Calculated properties

[RPBE] NbSe₃ (#11) (remark: it relaxed far from the starting structure; from a calculation that gave no moduli): elastic stiffness coefficient c11 = 2.0 GPa, elastic stiffness coefficient c12 = 1.6 GPa, elastic stiffness coefficient c13 = 5.1 GPa, elastic stiffness coefficient c33 = 39.4 GPa, elastic stiffness coefficient c44 = 21.2 GPa, elastic stiffness coefficient c66 = 2.5 GPa
[r2SCANh] tetragonal BH₄Na (#137) (remark: in the model cell's axes, which needn't be the real crystal's): elastic stiffness coefficient c11 = 44.1 GPa, elastic stiffness coefficient c12 = 7.5 GPa, elastic stiffness coefficient c13 = 12.1 GPa, elastic stiffness coefficient c33 = 49.2 GPa, elastic stiffness coefficient c44 = 9.9 GPa, elastic stiffness coefficient c66 = 8.7 GPa
[rVV10] B₂₁W₅ (#176) (remark: in the model cell's axes, which needn't be the real crystal's): elastic stiffness coefficient c11 = 604 GPa, elastic stiffness coefficient c12 = 105 GPa, elastic stiffness coefficient c13 = 142 GPa, elastic stiffness coefficient c33 = 521 GPa, elastic stiffness coefficient c44 = 255 GPa, elastic stiffness coefficient c66 = 250 GPa
[r2SCAN+U] cubic elpasolite Cs₂F₆KMn (remark: in the listed cell's axes, as a mean over any domains of the calculated I4/mmm structure): elastic stiffness coefficient c11 = 72.6 GPa, elastic stiffness coefficient c12 = 22.4 GPa, elastic stiffness coefficient c13 = 22.4 GPa, elastic stiffness coefficient c33 = 72.6 GPa, elastic stiffness coefficient c44 = 15.2 GPa, elastic stiffness coefficient c66 = 15.2 GPa
[DFT (r2SCAN)] MgFe2O4 (Imma) (remark: in the model cell's axes, which needn't be the real crystal's): elastic stiffness coefficient c11 = 301 GPa, elastic stiffness coefficient c12 = 107 GPa, elastic stiffness coefficient c13 = 134 GPa, elastic stiffness coefficient c33 = 270 GPa, elastic stiffness coefficient c44 = 98.2 GPa, elastic stiffness coefficient c66 = 62.9 GPa